DFT results

At the MACE-MPA-0 (machine-learned potential) level, the (010) surface plane of orthorhombic Fe2CoNi3 (Cmmm) (film thickness 20.9 Å) shows a surface energy per unit area of 2.6 J/m2.

According to PBEsol+SOC, the (100) surface plane of tetragonal UCoP2 (P4/nmm) (film thickness 3.6 Å) has an electron work function of 4.4 eV.

According to PBEsol+DMFT, a Cr-for-Pb substitution in pyrite-type PbO2 (1-in-8 replacement) has a highest long-lived on-site d-electron moment in the paramagnetic (PM) phase of 2.017 μB and a largest instantaneous d-shell magnetic moment of 2.379 μB.

According to r2SCAN, LaPdZn2Si (Imm2) has an average volume per atom of 19 Å3/atom.

At the SevenNet-l3i5 (machine-learned potential) level, a Zn-for-Cd substitution in a sheet of CdBr2 (1-in-12 replacement) shows a substitution energy E_sub of 0.2 eV.

According to PBEsol, a (10-10)-cut slab of Li3YAs2 (thickness t ≈ 11 Å (ordered-cell indices), In substitution at the outermost Li sites) has an average nearest-neighbour interatomic distance of 2.612 Å, a separation of the outermost nuclei along the surface normal of 10.62 Å and a nearest-neighbour separation between a substitutional atom and the host film of 2.764 Å.

At the HSE06 level, orthorhombic La2Pd4Ga3Si (C222) shows an electronic DOS in a window of about ±0.4 eV centered on the Fermi energy of 0.452 states/eV per atom.

According to HSE06, a Pb-for-Ga substitution (next to 3 As and 1 P) in orthorhombic InGa3PAs3 (Pmm2) (1-in-12 replacement) has a substitution energy E_sub of 2.1 eV.